DFT results

PBE0 predicts that RuO4 (C2/c) has a theoretical smallest direct gap of 4.305 eV.

DFT-HSE06 gives In7Te10 (R32, #155) ((0001) in-plane biaxial strain of +1.5%, no out-of-plane cell relaxation) a theoretical smallest direct gap of 1.750 eV.

B3LYP gives Mg5HgSSe5 (R3, #146) a theoretical smallest direct gap of 3.180 eV.

DFT-HSE06 predicts that ZnO2 (Pa-3, #205) (-3% uniaxial deformation along [111]) has a theoretical smallest direct gap of 4.617 eV, an energy relative to the unstrained cell of 5.526 meV/atom and a uniaxial stress, positive in tension of -5.655 GPa.